Simulation summary

## trigonal CrTiSi3C5 (P3m1)
OFR2 results
largest single-site spin moment (m_max): 2.036 μB

## trigonal Al2B2P3As (P3m1)
LDA results
ΔE_f: -0.18 eV/atom

## D03 Fe3Al
SCAN results
cell volume per atom: 11.9 Å3/atom

## PdNi2Ga (P4/mmm), +0.8% biaxial strain in the (110) plane
PBEsol results
remark: without LO-TO splitting
ω_max(Γ): 260 1/cm